Calculated properties

MoCl<sub>4</sub>* → MoCl<sub>3</sub>* + Cl* on H-precovered, Si-terminated tetragonal MoSi<sub>2</sub>(112) (7.3 H/nm²), simulation cell of 1.24 nm² in the surface plane
functional: rev-vdW-DF2
remark: the layer rearranges into a higher form than its reference, and a lower one may exist
stretched Mo-Cl bond length in the TS geometry (bond breaking): 3.15 Å
imaginary frequency of the transition state (magnitude, rigid slab): 54 1/cm
net Bader charge of the adsorbate at the transition state: -0.96 e
ZPE correction to the forward barrier: -0.01 eV